Simulation summary

At the DFT (PBEsol) level, Al1 Pt1 Rh1 Ti1 in I$\bar{4}$m2 (remark: doubtful: the average over energy may be far from the value at the Fermi level itself, and can even change the other way) shows a DOS within ~0.2 eV of E$_{F}$ of 0.476 states/eV per atom. According to r2SCAN+SOC, Au2 Ta3 in I4/mmm has a DOS within ~0.2 eV of E$_{F}$ of 0.607 states/eV per atom. At the HSE06 hybrid DFT level, Hf4 N1 in Cmmm shows a DOS within ~0.2 eV of E$_{F}$ of 0.266 states/eV per atom. At the DFT-LDA level, Al1 Nb1 Pd2 in P4/mmm (under an applied pressure of 6 GPa) shows a DOS within ~0.2 eV of E$_{F}$ of 0.574 states/eV per atom and a Fermi velocity averaged over the Fermi surface of 4.799 10⁵ m/s. According to MVS, Ge2 Mo3 Zr1 in I4mm (keeping the ZrTi$_{3}$Ge$_{2}$ lattice) has a DOS within ~0.2 eV of E$_{F}$ of 0.890 states/eV per atom. At the r2SCAN-L level, Al1 La1 Y1 Zn1 in F$\bar{4}$3m shows a DOS within ~0.2 eV of E$_{F}$ of 0.748 states/eV per atom and a Fermi velocity averaged over the Fermi surface of 3.134 10⁵ m/s. At the r2SCAN meta-GGA level, Al5 Ir1 Ni2 Ru2 in P4mm (under uniaxial strain of -3% in the [100] direction) shows a DOS within ~0.2 eV of E$_{F}$ of 0.401 states/eV per atom, a strain energy per atom of 8.980 meV atom⁻¹ and a uniaxial stress (tension positive) of -7.736 GPa. According to OFR2, β-molybdenum digermanide (uniaxial [001] strain of +1.6%, laterally clamped) has a DOS within ~0.2 eV of E$_{F}$ of 0.239 states/eV per atom, a Fermi velocity averaged over the Fermi surface of 3.880 10⁵ m/s, a strain energy per atom of 4.005 meV atom⁻¹ and a uniaxial stress (tension positive) of 5.159 GPa. According to DFT-LDA, 3R-niobium disulfide has a DOS within ~0.2 eV of E$_{F}$ of 0.881 states/eV per atom and a Fermi velocity averaged over the Fermi surface of 2.557 10⁵ m/s. According to DFT (PBEsol), Hf1 La1 O1 Y2 in P4/mmm has a DOS within ~0.2 eV of E$_{F}$ of 0.988 states/eV per atom, a Hill shear modulus of 46.24 GPa, a VRH Young's modulus of 116.2 GPa, a second-order elastic constant C$_{11}$ of 127.2 GPa, a second-order elastic constant C$_{12}$ of 71.10 GPa and a second-order elastic constant C$_{13}$ of 47.18 GPa. At the HSE06 hybrid DFT level, Cu2 Hg1 Zr1 in Fm$\bar{3}$m shows a DOS within ~0.2 eV of E$_{F}$ of 0.264 states/eV per atom and a Fermi velocity averaged over the Fermi surface of 6.948 10⁵ m/s. At the r2SCAN meta-GGA level, Heusler TiNi$_{2}$In shows a DOS within ~0.2 eV of E$_{F}$ of 0.829 states/eV per atom and a Fermi velocity averaged over the Fermi surface of 2.963 10⁵ m/s. At the DFT (PBEsol) level, Cu3 Rh1 in Pmmm shows a DOS within ~0.2 eV of E$_{F}$ of 0.895 states/eV per atom, a Fermi velocity averaged over the Fermi surface of 3.279 10⁵ m/s, a Hill shear modulus of 57.50 GPa, a VRH Young's modulus of 156.9 GPa, a direction-averaged Drude plasma frequency of 5.811 eV and a (ρλ)_avg over directions of 6.851 10⁻¹⁶ Ω m². At the DFT-LDA level, Cu2 Pt1 Ti1 in Cmcm shows a DOS within ~0.2 eV of E$_{F}$ of 0.895 states/eV per atom. At the r2SCAN meta-GGA level, B2 Cu1 Ti2 in P4/mbm shows a DOS within ~0.2 eV of E$_{F}$ of 0.502 states/eV per atom. According to DFT (PBEsol), BaEu4Y in P4/mmm (on the lattice of BaEu4Ca) (remark: doubtful) has a DOS within ~0.2 eV of E$_{F}$ of 1.749 states/eV per atom. At the DFT-LDA level, Al1 Cu2 Pt1 in P2/m shows a DOS within ~0.2 eV of E$_{F}$ of 0.322 states/eV per atom and a Fermi velocity averaged over the Fermi surface of 6.735 10⁵ m/s. According to HISS, hcp zinc in P6$_{3}$/mmc (starting from the Cmcm structure) has a DOS within ~0.2 eV of E$_{F}$ of 0.151 states/eV per atom, a Fermi velocity averaged over the Fermi surface of 16.88 10⁵ m/s and a ΔE vs. HCP of 0.00 meV atom⁻¹. According to HSE06 hybrid DFT, Ca1 Ga1 Ir1 Mg1 in R3m has a DOS within ~0.2 eV of E$_{F}$ of 0.535 states/eV per atom and a Fermi velocity averaged over the Fermi surface of 5.081 10⁵ m/s. At the HSE12s level, Hf3 N4 Nb1 in I4/mmm shows a DOS within ~0.2 eV of E$_{F}$ of 0.328 states/eV per atom. According to r2SCAN+SOC, C1 Pb1 Si4 in Imm2 has a DOS within ~0.2 eV of E$_{F}$ of 0.253 states/eV per atom. According to DFT-LDA, C1 N2 Nb2 V1 in I4/mmm (keeping the TiNb$_{2}$CN$_{2}$ lattice) has a DOS within ~0.2 eV of E$_{F}$ of 0.553 states/eV per atom. At the HSE06 hybrid DFT level, Al1 In1 Y4 Zn2 in R$\bar{3}$m shows a DOS within ~0.2 eV of E$_{F}$ of 0.453 states/eV per atom. According to MS-PBEl, Nb2 Pt1 in I4/mcm ((001)-plane biaxial strain: -0.8%) has a DOS within ~0.2 eV of E$_{F}$ of 0.849 states/eV per atom, a strain energy per atom of 3.597 meV atom⁻¹ and a mean biaxial stress (tension positive) of -3.805 GPa. At the WC level, ordered Si$_{0.5}$Sn$_{0.5}$ in Cm (under an applied pressure of 3 GPa) shows a DOS within ~0.2 eV of E$_{F}$ of 0.073 states/eV per atom. At the HSE06 hybrid DFT level, P4 Ta2 V1 W1 in P$\bar{6}$m2 shows a DOS within ~0.2 eV of E$_{F}$ of 0.290 states/eV per atom. At the DFT (PBEsol) level, B1 C1 La4 Ni2 Zn2 in I4/mmm shows a DOS within ~0.2 eV of E$_{F}$ of 0.754 states/eV per atom. At the HSE06 hybrid DFT level, C1 Ir1 V2 in R3m shows a DOS within ~0.2 eV of E$_{F}$ of 0.243 states/eV per atom and a Fermi velocity averaged over the Fermi surface of 5.052 10⁵ m/s. According to HSE06 hybrid DFT, Ta3 Ti2 in C2/m has a DOS within ~0.2 eV of E$_{F}$ of 0.995 states/eV per atom, a Hill shear modulus of 56.74 GPa, a VRH Young's modulus of 152.9 GPa, a Poisson's ratio (Hill) of 0.347, a v$_{L}$ (polycrystal) of 4.505 km s⁻¹ and an aggregate shear-wave velocity V$_{S}$ of 2.181 km s⁻¹. At the r2SCAN meta-GGA level, CrP in I41md shows a DOS within ~0.2 eV of E$_{F}$ of 0.883 states/eV per atom and a Fermi velocity averaged over the Fermi surface of 2.481 10⁵ m/s. At the r2SCAN meta-GGA level, Ga1 Pt2 Sr1 Ti1 in I$\bar{4}$m2 ((001) biaxial strain, ε$_{∥}$ = -1.5%, ε$_{⊥}$ = 0) shows a DOS within ~0.2 eV of E$_{F}$ of 0.903 states/eV per atom, a strain energy per atom of 6.532 meV atom⁻¹ and a mean biaxial stress (tension positive) of -3.631 GPa. At the HSE12+SOC level, Ni1 Ta1 Ti1 in Fmmm shows a DOS within ~0.2 eV of E$_{F}$ of 0.616 states/eV per atom.